First-principles data

S_Al substitutional defect at the coincidence-site interface of Al3Sc(111) and TiN(111), the latter N-terminated, one solute atom per 0.87 nm², matched at 1:4 surface cells, rotated by 0°, TiN strained by -3.4% and -3.4%; DFT-r2SCAN (remark: not checked against measurements; an idealized interface, with no sites tried inside the TiN; the conductor would break within itself first); E_seg^FS, substitutional solute from bulk Al3Sc to the Al3Sc fracture surface (negative = bound): -1.95 eV